{"compound": "isolated neutral Be–Al atom pair", "system": "lowest electronic state found, relative to the separate atoms", "method": "scalar-relativistic ωB97M-V", "remark": "not checked against measurements", "pair potential V(r) at r = 0.25 Å [eV]": 858.3, "pair potential V(r) at r = 0.3 Å [eV]": 613.7, "pair potential V(r) at r = 0.35 Å [eV]": 447.2, "pair potential V(r) at r = 0.4 Å [eV]": 329.2, "pair potential V(r) at r = 0.45 Å [eV]": 244.5, "pair potential V(r) at r = 0.5 Å [eV]": 183.7}